## AgCuAl2S4 (space group I-42m), N on S's site, in the growth that favours it most
r2SCAN with HSE06 band edges results
remark: further charges may be stable
formation energy with Fermi level in mid gap: 1.69 eV

## LaBi3Se6 (space group P21/m), La vacancy, in the growth that favours it most
r2SCAN+rVV10 with HSE06 band edges results
formation energy with Fermi level in mid gap: 1.23 eV